{"formula": "m-HfO2", "case": "Sc_Hf–H_i center, charge +1, spin 1/2, about C1 symmetry, nucleus: H with 1 O at 0.98 Å and 1 Sc at 2.27 Å, part of the defect, 2.67 Å from the atom with the most spin", "xc": "PBEsol on HSE06 geometries", "isotropic ¹H hyperfine coupling a [MHz]": 0.20, "axial ¹H hyperfine coupling b (A∥ = a + 2b) [MHz]": 1.74, "net spin on the atom (in its Voronoi cell) [electrons]": -0.001}
{"formula": "α-Al2O3", "sg": "R-3c", "case": "La on Al's site next to interstitial H, charge 0, spin 1/2, about C1 symmetry, nucleus: H with 2 Al at 1.90 to 2.02 Å, 6 O at 1.97 to 2.15 Å and 1 La at 2.82 Å, part of the defect and with the most spin", "xc": "r2SCAN on HSE06 geometries", "remark": "this charge is never the stable one", "isotropic ¹H hyperfine coupling a [MHz]": 1429, "axial ¹H hyperfine coupling b (A∥ = a + 2b) [MHz]": 7.40, "net spin on the atom (in its Voronoi cell) [electrons]": 0.652}
{"formula": "alpha-quartz GeO2", "sg": "P3121", "case": "N_O–H_i center, charge +1, spin 1/2, about C1 symmetry, nucleus: H with 1 N at 1.04 Å, part of the defect, 1.04 Å from the atom with the most spin", "xc": "DD-PBE0 on HSE06 geometries", "isotropic ¹H hyperfine coupling a [MHz]": -63.3, "axial ¹H hyperfine coupling b (A∥ = a + 2b) [MHz]": 30.2, "net spin on the atom (in its Voronoi cell) [electrons]": 0.051}
{"formula": "HfZrO4", "sg": "Pc", "case": "Sc_Hf–H_i center, polar orthorhombic phase, Hf and Zr in alternate (001) planes, charge -1, spin 1/2, about C1 symmetry, nucleus: H with 1 O at 1.00 Å, 1 Sc at 2.36 Å and 1 Hf at 2.42 Å, part of the defect, 2.6 Å from the atom with the most spin", "xc": "DD-PBE0 on HSE06 geometries", "remark": "this charge is never the stable one", "isotropic ¹H hyperfine coupling a [MHz]": 7.61, "axial ¹H hyperfine coupling b (A∥ = a + 2b) [MHz]": 16.8, "net spin on the atom (in its Voronoi cell) [electrons]": 0.193}
{"formula": "cubic Y2O3", "sg": "Ia-3", "case": "Al on Y's site next to interstitial H, charge +2, spin 1/2, on the Y site with 6 O at a mean 2.28 Å, about C1 symmetry, nucleus: H with 1 O at 0.98 Å and 2 Y at 2.74 Å, part of the defect, 3.6 Å from the atom with the most spin", "xc": "r2SCAN on HSE06 geometries", "isotropic ¹H hyperfine coupling a [MHz]": -0.39, "axial ¹H hyperfine coupling b (A∥ = a + 2b) [MHz]": 1.39, "net spin on the atom (in its Voronoi cell) [electrons]": 0.000}